DFT results

monoclinic HfO2 in P21/c, C on O's site, on the O site with 4 Hf neighbours at a mean 2.20 Å, net spin 1 μB at charge -1 and 0 μB at charge -2; r²SCAN + one-dimensional multiphonon theory with HSE06 coupling (remark: one charge is never the lowest (negative U); the host also self-traps holes; from an extrapolated curve; other routes probably dominate; such values missed their lab check badly, and real capture can be far faster); hole-capture cross section of the -2 charge state at room temperature, direct multiphonon process: 4.7e-21 cm²
gas-phase reaction Al(CH2CHCH2)(CH3)2 → Al(CH3)2 + CH2CHCH2; ωB97M(2)//PBE0-D3(BJ) (remark: not checked against measurements); reaction enthalpy at 298 K: 293.3 kJ mol⁻¹
H + B system (two neutral atoms in free space), lowest electronic state found, classical scattering by the repulsive part of the potential, by centre-of-mass energy; scalar-relativistic MP2 (remark: not checked against measurements); momentum-transfer cross section at 100 eV: 0.352 Å²; momentum-transfer cross section at 300 eV: 0.108 Å²; momentum-transfer cross section at 1000 eV: 0.0223 Å²
clean TiN (100) facet, bis(cyclopentadienyl)ruthenium adsorbed on a full inhibitor layer of pyridine (bound by pyridine → C5H4N* + ½ H2; 4.5 per nm²), 1.78 nm² cell; r²SCAN+rVV10; closest Ru···H contact, Ru of the molecule to H of an inhibitor: 3.05 Å; height of the precursor's Ru relative to the undisturbed layer's topmost non-H atom: 3.1 Å; Bader net charge of the adsorbate: 0.02 e
monoclinic zirconium oxide in P2_1/c, no. 14, Cr replacing Zr; r²SCAN; QTAIM charge of the Cr atom with the defect in the +2 charge state: 2.28 e; QTAIM charge of the Cr atom with the defect in the +1 charge state: 2.18 e; QTAIM charge of the Cr atom with the defect in the 0 charge state: 2.06 e; QTAIM charge of the Cr atom with the defect in the -1 charge state: 1.88 e; QTAIM charge of the Cr atom with the defect in the -2 charge state: 1.49 e
gaseous SnF3(NH2), name: amidotrifluorotin; ωB97M-V//ωB97X-D3(BJ); weight of Sn-centered 5s orbitals in the relaxed anion's excess-electron orbital: 36 %; weight of F-centered 2p orbitals in the relaxed anion's excess-electron orbital: 24 %; weight of Sn-centered 5p orbitals in the relaxed anion's excess-electron orbital: 23 %; weight of N-centered 2p orbitals in the relaxed anion's excess-electron orbital: 10 %; proportion of the added electron's orbital lying outside the occupied shells of the free atoms at the optimized anion geometry: 5 %; root-mean-square (RMS) radius of the orbital occupied by the extra electron in the geometry-optimized anion: 1.9 Å
amorphous SiO2 surface with an OH density of 4.1 nm⁻², reaction O-H* + SiMe3(OMe) → O-SiMe2(OMe)* + CH4 (first ligand exchange), 1.45 nm² cell; transition-state theory on r²SCAN+rVV10 (remark: this method missed its lab check on barriers; a higher saddle may lie on the way; one patch of a glass that a learned potential made; the reference surface relaxed to a lower form); log10 k_ads→TS (k in s⁻¹) at 100 °C: -11.3; log10 k_ads→TS (k in s⁻¹) at 200 °C: -6.4; log10 k_ads→TS (k in s⁻¹) at 300 °C: -3.2; log10 k_ads→TS (k in s⁻¹) at 400 °C: -0.9
In-doped layered hexagonal GaN (33.3% of cation sites, layers held flat), clamped to the wurtzite phase's (0001) plane at 0% biaxial strain, one quasi-random Ga32In16N48 cell; r²SCAN+rVV10 (remark: not checked against measurements); unit-cell parameter a: 3.295 Å; unit-cell parameter c: 5.268 Å
clean (110)-oriented NiAl surface, surface Ni atom (bonded to 6 Al and 4 Ni, and to O of the adsorbate; 0.1 Å below the adsorbate-free surface's top heavy atom) beside reacted acetic acid (split into C2H3O (on Al and Ni) and OH (on Al and Ni)), coverage 1.08 per nm²; r²SCAN on r²SCAN+rVV10 geometries (remark: other products may be lower); Q_Bader of Ni (ground state): -1.31 e; Bader charge on core-ionised Ni, counting the hole's positive charge: -0.57 e
CH3CH2CH3 on the (211) surface of rhodium; rev-vdW-DF2 (remark: this method missed its lab check on binding energies); harmonic Gibbs free energy of adsorption at 10 Pa and 200 °C: 0.59 eV; harmonic Gibbs free energy of adsorption at 10 Pa and 300 °C: 0.82 eV; harmonic Gibbs free energy of adsorption at 10 Pa and 400 °C: 1.05 eV
the gas-phase reaction [BH2(NH2)]2 → 2 BH2(NH2); CCSD(T)//PBE0-D3(BJ) (remark: not checked against measurements); dissociation enthalpy (T = 298 K): 66.3 kJ mol⁻¹
diamond cubic silicon, vacancy, net spin 1 μB at charge +1 and 0 μB at charge 0; HISS (remark: the spin is unsure; a lower electronic state was found; may be wrong, to judge by measurements; such values missed their lab check); vertical photoluminescence energy for electron capture at charge +1: 0.28 eV; vertical photoionization energy for hole emission from charge state +1: 1.13 eV
gaseous MoMe3, name: trimethylmolybdenum; ωB97M-V//ωB97X-D3(BJ) (remark: not checked against measurements); vertical ionisation energy (VIE): 7.64 eV; AIE: 7.43 eV
amorphous HfSiO4, reaction Hf-O + HCl → Hf-Cl + H-O of one molecule with one Hf-O bond, at one 1.95 Å bond picked for a low product, with the attacked Hf bonded to 6 O, and the leaving O to 2 Hf at an angle of 107° to the bond; r²SCAN on r²SCAN+rVV10 geometries (remark: the same calculation in r2SCAN+rVV10 missed its lab check on reaction energies; a learned potential made the glass; other bonds change too; the search is unsure in glasses with a metal; the molecule splits at another bond first; the attacked bond doesn't fully break); reaction energy ΔE referenced to the isolated molecule and the bare glass, negative if favorable: -1.11 eV
low-density amorphous InGaZnO4 (4.75 g/cm³), O atom (neighbours Zn at 1.89 Å (which has 4 O), In at 2.07 Å (3 O), In at 2.15 Å (5 O); 2.95 Å from the defect) at an O vacancy holding one H (charge 0; as H on metal; the missing O was bonded to 2 In, 1 Ga and 1 Zn; nearest metals Zn at 2.0 Å, Ga at 2.2 Å, In at 2.6 Å, In at 2.9 Å and Ga at 3.2 Å); r²SCAN (remark: a learned potential made the glass; this form is never the stable one in HSE06); s-projected atomic spin population (PAW sphere): 0.007 electrons; on-site p spin magnetisation within the PAW radius: 0.076 electrons
Cl substituting for W at the coincidence interface of tetragonal WSi2(110) with Si-terminated 3C-SiC(111), one solute atom per 0.71 nm², matched at 4:9 surface cells, rotated by 0.2°, SiC strained by -1.7% and -2.5%; RPBE (remark: the same calculation in r2SCAN missed its lab check; an idealized interface, with no sites tried inside the SiC; includes a transfer of charge that parted faces wouldn't have); Rice-Wang change in cleavage work per impurity atom (negative when embrittling), impurity left on the SiC side of the cleaved interface: -4.41 eV
solution-phase equilibrium C2H4NO2⁻ + [Pd(H2O)4]²⁺ ⇌ [Pd(C2H4NO2)(H2O)2]⁺ + 2 H2O (solvent: water), ligand, in any protonation state: glycinate; r²SCAN-D4/SMD//B3LYP-D4 with 12 explicit outer waters (remark: the same calculation in ωB97M-V/SMD missed its lab check; the method's mean absolute error on like measurements is 1.9 log units; a structure keeps a stray imaginary mode); log₁₀ K_bind (25 °C): 15.0
SiCl2F2_ads → SiCl2F_ads + F_ads step on the Ru/Si-terminated surface of CsCl-type RuSi(110); harmonic transition-state theory on optB88-vdW//rev-vdW-DF2 (remark: the same calculation in rev-vdW-DF2 missed its lab check on barriers; DFT didn't follow the whole path); base-10 logarithm of the forward reaction rate constant in s⁻¹ at 200 °C: 3.2; base-10 logarithm of the forward reaction rate constant in s⁻¹ at 300 °C: 4.8; base-10 logarithm of the forward reaction rate constant in s⁻¹ at 400 °C: 5.9; log10 of the reverse reaction rate per site in s⁻¹ at unit coverages and 300 °C: -0.5; log10 of the reactive uptake coefficient per gas-surface collision at T = 300 °C: -7.9
Ir cluster with 2 atoms on Ti(0001), lowest form found, unreacted with the surface; GGA-PBEsol (remark: the same calculation in r2SCAN+rVV10 missed its lab check; includes a change of the slab's own moment; the program warned about an electronic state; the slab's magnetism may be an artefact); binding energy per atom relative to isolated adatoms (positive = bound): -0.12 eV; reaction energy for cluster(N) → cluster(N−1) + isolated adatom, all adsorbed: -0.24 eV; energy per metal atom referenced to the bulk phase of the metal: -0.75 eV; Eb/n relative to isolated gas-phase atoms (positive = bound): 9.12 eV
atomic F on the stepped Mo(321) surface, 1.8 F atoms/nm², most stable site; rev-vdW-DF2; smallest of the three fluorine vibration frequencies in the rigid-lattice approximation: 121 cm^-1; ν_mid(F) (middle of 3 modes, fixed host): 236 cm^-1; F vib. freq. (fixed host, max. of 3 modes): 416 cm^-1
Cl atom loss from gaseous SiH3Cl to form SiH3; CCSD(T)//ωB97X-D3(BJ) (remark: not checked against measurements); BDE(0 K): 4.60 eV
bare W(110), reaction HfCl4 → HfCl3* + Cl* at a full inhibitor layer of CF3COOH (bound by CF3COOH → C2OF3* + O* + ½ H2; 3.4 per nm²), 1.48 nm² cell; r²SCAN+rVV10 (remark: not checked against measurements; from a constrained structure, not a true saddle); energy of the transition state with respect to the separated reactants: -1.26 eV; transition-state energy relative to the adsorbed state: 0.01 eV; transition-state destabilization by the inhibitor (positive if raised), inhibited minus uninhibited surface at their respective best sites: 1.77 eV
one Ag atom on free-standing monolayer 1T-TiS2 with one S vacancy in the upper face, at the transition state for passing through; r²SCAN+rVV10; energy penalty for distorting the sheet: 1.91 eV
H at the asymmetric grain boundary (Σ75, 52.2°, (3 -4 0)/(2 -11 10)) in face-centered cubic Cu, lowest arrangement found, 4.17 solute atoms per nm²; r²SCAN + Landauer transport (remark: this method missed its lab check on pure metals' clean boundaries; the solute changed the boundary's structure; may depend on the cell's size; may not be converged); added area-specific resistance vs. the undoped boundary: 0.068 fΩ m²; area-normalized resistance: 0.263 fΩ m²; mean electron reflectivity: 23.5 %; Landauer conductance per unit cross-sectional area: 0.8931 ×10¹⁵ S/m²